Simulation summary

Ba2SrV2O8 (R-3m, No. 166) was studied in AM05 (remark: doubtful: it includes the strain energy of another functional's geometry), where its formation energy equals -2.84 eV/atom. bismuth oxyselenide (I4/mmm, No. 139) (at p = 2.5 GPa) was studied in PBEsol (remark: without LO-TO splitting), where its highest zone-center phonon equals 447 cm-1. NiAgIn4 (P4/mmm, No. 123) was studied in r2SCAN (remark: without LO-TO splitting), where its highest zone-center phonon equals 187 cm-1. ZrSn2S3Se3 (P3m1, No. 156) was studied in rVV10, where its lowest optical phonon at the zone centre (negative if imaginary) equals 21.62 cm⁻¹.